DFT results

formula & symmetry & method & result \\
\hline
Li3Y2InF12 & P2/c & r2SCAN & crystal density 4.32 g/cm^3; formation energy ΔEcp relative to the most competing phases 23 meV per atom; cohesion energy 5.11 eV/atom \\
Ba2FeN & I4/mcm & r2SCAN & crystal density 4.80 g/cm^3; formation energy ΔEcp relative to the most competing phases 53 meV per atom; cohesion energy 3.77 eV/atom; D(EF) 0.70 per eV per atom \\
Zr2BiS & R-3m & r2SCAN & crystal density 8.06 g/cm^3; formation energy ΔEcp relative to the most competing phases 120 meV per atom; cohesion energy 5.20 eV/atom; D(EF) 0.53 per eV per atom \\
TiWC2 & P4/mmm & r2SCAN & crystal density 10.45 g/cm^3; cohesion energy 7.45 eV/atom; D(EF) 0.363 per eV per atom \\
Tl5PbSi3 & I4/mmm & r2SCAN & crystal density 9.23 g/cm^3; formation energy ΔEcp relative to the most competing phases 269 meV per atom; cohesion energy 2.76 eV/atom; D(EF) 0.46 per eV per atom \\
CoRhZrTe6 & Pm & r2SCAN+rVV10 & crystal density 7.37 g/cm^3; formation energy ΔEcp relative to the most competing phases 25 meV per atom; cohesion energy 4.09 eV/atom; D(EF) 0.29 per eV per atom \\
Li4Ba2Fe2Al2As5P & Pmm2 & r2SCAN & crystal density 4.50 g/cm^3; formation energy ΔEcp relative to the most competing phases 16 meV per atom; cohesion energy 3.65 eV/atom; D(EF) 0.03 per eV per atom \\
CrTiF8 & I4/mcm & r2SCAN+U+rVV10 & crystal density 2.79 g/cm^3; formation energy ΔEcp relative to the most competing phases 111 meV per atom \\
MnCoAsF & P4/nmm & r2SCAN+rVV10 & crystal density 6.36 g/cm^3; formation energy ΔEcp relative to the most competing phases 90 meV per atom; cohesion energy 4.29 eV/atom; D(EF) 0.27 per eV per atom \\
(KrF2)2·HF & Cm & r2SCAN+rVV10 & crystal density 3.53 g/cm^3; formation energy ΔEcp relative to the most competing phases 30 meV per atom; cohesion energy 1.35 eV/atom \\
Hg2CdSe2 & R-3m & PBEsol & crystal density 8.84 g/cm^3; formation energy ΔEcp relative to the most competing phases 79 meV per atom; D(EF) 0.15 per eV per atom \\
VMoO3 & R-3 & r2SCAN+U & crystal density 5.86 g/cm^3; formation energy ΔEcp relative to the most competing phases 1 meV per atom \\
Li2Ca5As2S3 & R-3m & r2SCAN+rVV10 & crystal density 2.94 g/cm^3; formation energy ΔEcp relative to the most competing phases 43 meV per atom; cohesion energy 4.29 eV/atom \\
CeMnFeB6 & C2/m & r2SCAN & crystal density 6.36 g/cm^3; formation energy ΔEcp relative to the most competing phases 5 meV per atom; cohesion energy 5.98 eV/atom; D(EF) 0.25 per eV per atom \\
SrLa2MnO6 & P21/c & r2SCAN+U & crystal density 6.26 g/cm^3; formation energy ΔEcp relative to the most competing phases 45 meV per atom \\
NiGa & P213 & r2SCAN & crystal density 8.72 g/cm^3; formation energy ΔEcp relative to the most competing phases 7 meV per atom; cohesion energy 4.14 eV/atom; D(EF) 0.34 per eV per atom \\